Computed values

Q: What does PBE0-D3(BJ) give for the gas-phase reaction AlHMe2 → AlHMe + Me?
A: The Al-C bond length to the leaving ligand in the reactant is 1.954 Å, the total bond order to the leaving ligand (Wiberg-Mayer analysis) is 0.84, the relaxed force constant of the dissociating bond is 229 N/m, the Bader charge of the leaving ligand in the reactant is -0.76 e and the electronic dissociation energy to frozen fragments is 385 kJ mol⁻¹.

Task: estimate the PBE0-D3(BJ) result for the gas-phase reaction AlMe(NMe2)2 → Al(NMe2)2 + Me.
Answer: Al-C bond length to the leaving ligand in the reactant 1.952 Å, total bond order to the leaving ligand (Wiberg-Mayer analysis) 0.84, relaxed force constant of the dissociating bond 232 N/m, Bader charge of the leaving ligand in the reactant -0.75 e and electronic dissociation energy to frozen fragments 393 kJ mol⁻¹